Simulation summary

PtCs₂Te₂ [Immm] by OFR2 (remark: doubtful: it includes the strain energy of another functional's geometry) -> formation energy from the elements -0.90 eV atom⁻¹
PdPt₂Ni₈Mn [Amm2] by HSE (remark: doubtful: it includes the strain energy of another functional's geometry) -> formation energy from the elements -0.29 eV atom⁻¹
SnPb₂SiP₄ [I4̄] by GGA-PBEsol -> formation energy from the elements 0.07 eV atom⁻¹
Cu₃Pt₂ [R3̄m] by mBEEF (remark: doubtful: it includes the strain energy of another functional's geometry) -> formation energy from the elements -0.07 eV atom⁻¹